crystal & space group & theory & result \\
\hline
LiNpSb₂ & P4/nmm, no. 129 & r2SCAN & maximum magnetic moment on an individual atom 3.84 μB; magnetic polarization J 0.00 T; spin polarization ratio at the Fermi energy (absolute value) 0.00 %; energy of the lowest non-ferromagnetic order relative to the ferromagnetic state -160 meV per magnetic atom \\
FeIr & Pm-3m & r2SCAN & maximum magnetic moment on an individual atom 3.35 μB; magnetic polarization J 0.00 T; spin polarization ratio at the Fermi energy (absolute value) 0.00 %; energy of the lowest non-ferromagnetic order relative to the ferromagnetic state -137.8 meV per magnetic atom \\
Ba2CuO3 & Immm & r2SCAN & maximum magnetic moment on an individual atom 0.41 μB; magnetic polarization J 0.00 T; energy of the lowest non-ferromagnetic order relative to the ferromagnetic state -51 meV per magnetic atom \\
Cr₂Mn₃Ga & P4/mmm, no. 123 & r2SCAN & maximum magnetic moment on an individual atom 3.77 μB; magnetic polarization J 0.66 T; spin polarization ratio at the Fermi energy (absolute value) 14 % \\
TaV & Pm-3m & r2SCAN+rVV10 & maximum magnetic moment on an individual atom 1.22 μB; magnetic polarization J 0.00 T; spin polarization ratio at the Fermi energy (absolute value) 0.00 %; energy of the lowest non-ferromagnetic order relative to the ferromagnetic state -45 meV per magnetic atom \\
W₂Mn₃Si & P6₃/mmc, no. 194 & r2SCAN & maximum magnetic moment on an individual atom 1.90 μB; magnetic polarization J 0.00 T; spin polarization ratio at the Fermi energy (absolute value) 0.00 %; energy of the lowest non-ferromagnetic order relative to the ferromagnetic state -23 meV per magnetic atom \\
Mn₂Ga₃ & P4/m, no. 83 & r2SCAN & maximum magnetic moment on an individual atom 3.43 μB; magnetic polarization J 0.00 T; spin polarization ratio at the Fermi energy (absolute value) 0.00 %; energy of the lowest non-ferromagnetic order relative to the ferromagnetic state -84 meV per magnetic atom \\
MnFeGa & P6₃/mmc, no. 194 & r2SCAN & maximum magnetic moment on an individual atom 3.49 μB; magnetic polarization J 1.75 T; spin polarization ratio at the Fermi energy (absolute value) 70 %; energy of the lowest non-ferromagnetic order relative to the ferromagnetic state 29 meV per magnetic atom \\